First-principles data

TlCrS2 (P21/m, no. 11)
functional: r2SCAN shifted to the HSE06 gap
principal refractive index at 589 nm (6° from a): 3.83
index of refraction at 589 nm almost perpendicular to the ab-plane: 4.02
index of refraction along b at a wavelength of 589 nm: 4.04

MnScO3 (P63cm)
functional: r2SCAN+U
effective mass of conduction electrons within the a–b plane: 0.88 m_e
conduction-band effective mass along c: 7.5 m_e

Cs4Mn3SnBr12 (Im-3m, no. 229)
functional: r2SCAN+U+rVV10
Vzz at the Cs nucleus: 1.66 ×10²¹ V/m²
EFG asymmetry parameter η at the Cs site: 0.00
abs(CQ) for Cs: 0.138 MHz
highest-frequency Cs NQR line: 0.030 MHz
Vzz at the Mn nucleus: -2.22 ×10²¹ V/m²
EFG asymmetry parameter η at the Mn site: 0.00

SrAl2O4 (C2, no. 5)
functional: r2SCAN
elastic stiffness C44: 50.4 GPa
elastic stiffness C55: 60.2 GPa
elastic stiffness C66: 43.3 GPa
elastic stiffness C15: 20.8 GPa
elastic stiffness C25: 1.9 GPa
elastic stiffness C35: 9.7 GPa

SrCuAl2 (R3m)
functional: r2SCAN
Sr-4d N(EF) per eV per Sr atom: 0.51
Cu-3d N(EF) per eV per Cu atom: 0.067
Al-3p N(EF) per eV per Al atom: 0.37

La8As3TeSe4 (R-3m, no. 166)
functional: r2SCAN+rVV10
width of the hyperbolic region: 0.00 eV
⟨ε2^inter⟩ (800–2500 nm): 4.5

Y4SnSb2 (I-42d, no. 122), antimony-121 Mössbauer spectra
functional: r2SCAN+rVV10
Sb isomer shift relative to InSb: 1.58 mm/s
quadrupole coupling eQV_zz at the Sb site: -3.73 mm/s
Vzz at the Sb nucleus: 8.50 ×10²¹ V/m²
EFG asymmetry parameter η at the Sb site: 0.10

FeIr (Pm-3m)
functional: r2SCAN
DOS at the Fermi level: 0.24 per eV per atom

CuAl2S4 (Fd-3m, no. 227)
functional: r2SCAN
mean atoms-in-molecules (AIM) basin volume for Cu: 13.4 Å3
mean atoms-in-molecules (AIM) basin volume for Al: 4.5 Å3
mean atoms-in-molecules (AIM) basin volume for S: 24.7 Å3

ordered In1.5Al0.5F3 (Fm-3m, no. 225)
functional: r2SCAN
occupation n_2p per F atom: 5.6
band center ε_2p − E_VBM of occupied F states: -4.39 eV

Bi2TeSeI2 (Pm, no. 6)
functional: r2SCAN+rVV10
electron effective mass along [010]: 0.19 m_e
conduction-band effective mass at 9° from the c axis: 0.23 m_e
conduction-band effective mass 9° off the bc-plane normal: 1.1 m_e

ScZr5 (Cmmm, no. 65)
functional: r2SCAN
mean atoms-in-molecules (AIM) basin volume for Sc: 13.7 Å3
mean atoms-in-molecules (AIM) basin volume for Zr: 25.3 Å3